Calculated properties

cubic GaAs, Pd(Ga) defect, charge -1, spin 1, about C3v symmetry, nucleus: Ga with 4 As at 2.42 to 2.46 Å, 4.09 Å from the atom with the most spin, mean of 3 alike by HSE06 (remark: the ground state is unsure; sensitive to the k-mesh; rough, as it's sensitive to the k-mesh; the isotropic part lacks core polarization) → isotropic ⁶⁹Ga hyperfine coupling a -14.8 MHz, axial ⁶⁹Ga hyperfine coupling b (A∥ = a + 2b) -0.20 MHz